## B1 MgO, B_Mg-Sc_Mg, charge -1, spin 1/2, about Cs symmetry, nucleus: Mg with 6 O at 2.01 to 2.40 Å and 1 B at 2.33 Å, 2.33 Å from the atom with the most spin, mean of 2 alike
DD-PBE0 on HSE06 geometries results
remark: the isotropic part lacks core polarization
isotropic ²⁵Mg hyperfine coupling a: -6.07 MHz
axial ²⁵Mg hyperfine coupling b (A∥ = a + 2b): -0.68 MHz

## m-ZrO₂, Mg_Zr-V_O, charge -1, spin 1/2, on the O site with 3 Zr at a mean 2.09 Å, about C1 symmetry, nucleus: Mg with 6 O at 2.04 to 2.36 Å, part of the defect, 4.22 Å from the atom with the most spin
r²SCAN on HSE06 geometries results
remark: the isotropic part lacks core polarization
isotropic ²⁵Mg hyperfine coupling a: -2.30 MHz
axial ²⁵Mg hyperfine coupling b (A∥ = a + 2b): -0.33 MHz

## 4H-SiC [P63mc], B on Si's site next to Mg on Si's site, 4H polytype, charge -2, spin 1/2, on the quasi-cubic site of Si and the quasi-cubic site of Si, about C1 symmetry, nucleus: Mg with 4 C at 2.07 to 2.20 Å, part of the defect, 2.2 Å from the atom with the most spin
HSE results
remark: the isotropic part lacks core polarization
isotropic ²⁵Mg hyperfine coupling a: -0.40 MHz
axial ²⁵Mg hyperfine coupling b (A∥ = a + 2b): -3.45 MHz

## h-BN [P63/mmc], B on N's site next to Mg on B's site, at the measured lattice, charge 0, spin 1/2, about C1 symmetry, nucleus: Mg with 3 N at 1.92 to 2.15 Å, part of the defect, 2.28 Å from the atom with the most spin
r²SCAN on HSE06 geometries results
remark: the isotropic part lacks core polarization
isotropic ²⁵Mg hyperfine coupling a: -17.3 MHz
axial ²⁵Mg hyperfine coupling b (A∥ = a + 2b): -1.92 MHz